1. vitreous InGaZnO4, reaction Ga-O + NH3 → Ga-NH2 + H-O of one molecule with one Ga-O bond, at one 1.91 Å bond picked for a low transition state, with the attacked Ga bonded to 5 O, and the leaving O to 2 Ga and 1 In at angles of 104° and 105° to the bond, with the molecule beside it, before it reacts: r2SCAN+rVV10 (remark: a learned potential made the glass; other bonds change too) separation between the Ga under attack and the departing O 1.92 angstrom, distance of the molecule's nitrogen atom from the attacked gallium atom 3.01 angstrom, N(molecule)–H(transferred) distance 1.03 angstrom, distance between the leaving-group oxygen and the transferring hydrogen 1.76 angstrom